Calculated properties

VHfTaS6 in R-3, R-3 order with 100% unlike pairs by SevenNet-0 (machine-learned potential) (remark: doubtful: it includes the strain energy of another functional's geometry) => formation enthalpy -1.13 eV per atom
SnZn3 in Pm-3m by r²SCAN => formation enthalpy 0.20 eV per atom
Fe3Ni in R-3m by MS0 => formation enthalpy -0.03 eV per atom
CdSn3TeSe3 in Amm2 by PET-MAD-S 1.6 (machine-learned potential) => formation enthalpy -0.42 eV per atom
Cd7S3Te4 in R3m by revTPSS (remark: doubtful: it includes the strain energy of another functional's geometry) => formation enthalpy -0.41 eV per atom
Ba2In7Sn in P-4m2 by optPBE-vdW => formation enthalpy -0.37 eV per atom
Sc6Cu2Ga3Sn in I4mm by HSE => formation enthalpy -0.52 eV per atom
ZrMo3Se2Te6 in P3m1 by r²SCAN+rVV10 => formation enthalpy -0.53 eV per atom
SbInO3 in Pnma by vdW-DF-cx (remark: doubtful: it includes the strain energy of another functional's geometry) => formation enthalpy -1.50 eV per atom
HfSnO4 in I-4m2 by r²SCAN+rVV10 (remark: doubtful: it includes the strain energy of another functional's geometry) => formation enthalpy -2.89 eV per atom
Ge4SSe2Te in I-42m by r²SCAN-L => formation enthalpy 0.12 eV per atom
ScZr2In3 in Cmmm by MACE-MPA-0 (machine-learned potential) => formation enthalpy -0.35 eV per atom